Simulation summary

Task: estimate the rev-vdW-DF2 result for the reaction C6H6* → CHCHCHCHCHCH* on Mo(110) (remark: this method missed its lab check).
Answer: forward barrier Ea,fwd, referenced to the adsorbed reactant 1.04 eV and apparent activation energy relative to the gas-phase reactant -1.47 eV

Q: What does r²SCAN+rVV10//rev-vdW-DF2 give for AlH₂Cl on the γ-TiAl(110) surface terminated by Al (remark: the same calculation in rev-vdW-DF2 missed its lab check; a bond is so stretched that an adsorbate may be little more than its pieces; the slab's lower magnetic state isn't used)?
A: The adsorption energy (negative values indicate binding) is -2.36 eV and the formation energy referenced to solid Al and gas-phase HCl and H₂ is -2.46 eV.

Task: estimate the ωB97M-V//ωB97X-D3(BJ) result for gaseous AgS⁺ (triplet, cation of: silver monosulfide) (remark: the singlet is spin-contaminated, so the true gap is probably about twice this).
Answer: ΔE_elec(singlet − triplet) 0.47 eV

Task: estimate the HSE06 result for interstitial oxygen complexed with interstitial nitrogen in 4H-silicon carbide [P6₃mc, no. 186] (4H polytype, charge 0, spin 1/2, about Cs symmetry, nucleus: C with 1 N at 1.35 Å, 1 O at 1.36 Å and 2 Si at 1.89 Å, 1.35 Å from the atom with the most spin) (remark: this charge is never the stable one).
Answer: principal ¹³C hyperfine coupling constant of smallest magnitude 31.5 MHz, intermediate-magnitude principal value of the ¹³C hyperfine tensor -32.6 MHz, largest-magnitude principal value of the ¹³C hyperfine tensor -36.2 MHz and part of the ¹³C hyperfine constant a_iso due to core-electron spin polarization -22.1 MHz

Q: What does r²SCAN give for an oxygen vacancy defect complexed with silicon on the aluminum site in alpha-alumina (charge -1, atom: Si with 2 O at 1.84 to 1.87 Å and 1 Al at 2.34 Å, part of the defect)?
A: The ground-state partial charge on silicon from Bader analysis is 0.26 e.

Task: estimate the r²SCAN result for a +2 charged peroxide defect (self-trapped holes) in amorphous indium gallium zinc oxide (In:Ga:Zn = 4:2:3) (charge +2, as a peroxide ion, with O bonded to Ga at 1.99 Å, In at 2.34 Å, In at 2.40 Å, and O bonded to Zn at 2.01 Å, In at 2.21 Å) (remark: a learned potential made the glass; the holes would rather be in the valence band).
Answer: distance between the two bonded oxygen atoms 1.496 Å, highest harmonic frequency from a partial Hessian of the defect atoms only 827 cm-1 and average net Bader charge on that O -0.71 e

Q: What does r²SCAN + T-matrix and Boltzmann transport give for antimony on the aluminum site in B3 aluminum phosphide (1 × 10²⁰ neutral defects per cubic centimeter) (remark: this method missed its lab check)?
A: The lattice thermal conductivity κL at 200 K is 36.3 W m-1 K-1, the lattice thermal conductivity κL at 400 K is 25.2 W m-1 K-1 and the lattice thermal conductivity κL at 600 K is 19.3 W m-1 K-1.

Task: estimate the PBEsol + Boltzmann transport with a constant mean free path result for Al₃C₅Hf₃ [P6₃/mmc, no. 194] (r²SCAN geometry) (remark: the same calculation in r2SCAN missed its lab check; so anisotropic that a polycrystal's value can lie far from the mean; numerically unsure, as it hardly conducts in one direction).
Answer: 1/(e·abs(mean RH)) at 295 K 1.29 ×10²² cm⁻³

Task: estimate the transition-state theory on ωB97M-V//PBE0-D3(BJ) result for the gas-phase reaction BCl2(OtBu) → BCl2(OH) + Me2C=CH2 (remark: not checked against measurements).
Answer: log10 of the high-pressure-limit unimolecular rate constant k∞ in s⁻¹ at 200 °C -7.0, log10 of the high-pressure-limit unimolecular rate constant k∞ in s⁻¹ at 300 °C -3.2 and log10 of the high-pressure-limit unimolecular rate constant k∞ in s⁻¹ at 400 °C -0.6

Task: estimate the r²SCAN+rVV10 result for the reaction [C3H7O]* + HfCl4 → Cl* + [C3H7O]HfCl3 at a full inhibitor layer of isopropanol (bound by iPrOH → C3H7O* + ½ H2; 4.0 per nm²) on clean W(110) surface (cell footprint 1.48 nm²) (remark: not checked against measurements).
Answer: ΔE_rxn (separated reactants → adsorbed products) -1.03 eV

Q: What does HSE06 on r²SCAN geometries give for an O atom (bonded to 3 In and 1 Ga at 1.94 to 2.24 Å) in amorphous phase of In-Ga-Zn-O with 3:2:1 cation stoichiometry (defect-free quenched configuration #2) (remark: such values missed their lab check; a learned potential made the glass)?
A: The ¹⁷O C_Q is 2.31 MHz.

Task: estimate the PBEsol result for the Σ55 (9-52)[11-2] symmetric tilt grain boundary in bcc Nb (remark: not checked against measurements).
Answer: interfacial work of separation 3.80 J/m^2